[PBEsol] Li2AuGa (#216), r2SCAN lattice parameters and atomic positions: v_F (Fermi-surface average) = 10.7 ×10⁵ m/s
[r2SCAN with spin–orbit coupling] Hf2Ni2Sn (#136), r2SCAN lattice parameters and atomic positions: v_F (Fermi-surface average) = 3.21 ×10⁵ m/s
[LAK] CaPb (#123), r2SCAN lattice parameters and atomic positions (remark: the lattice has imaginary phonons at 295 K in one or more functionals): v_F (Fermi-surface average) = 12.4 ×10⁵ m/s
[HSE06] BaNb4O6 (P4/mmm), r2SCAN structure: v_F (Fermi-surface average) = 6.03 ×10⁵ m/s